{"formula": "AgCuIn", "sg": "#44", "case": "at 3 GPa", "xc": "RPBE", "density of states within about 0.2 eV of the Fermi level [states/eV per atom]": 0.239, "mean Fermi velocity [10⁵ m/s]": 12.07}
{"formula": "Cu2O3", "sg": "#224", "case": "on the lattice of Ag2O3", "xc": "DFT-PBEsol", "density of states within about 0.2 eV of the Fermi level [states/eV per atom]": 1.106, "largest spin moment on one atom [μB]": 0.000}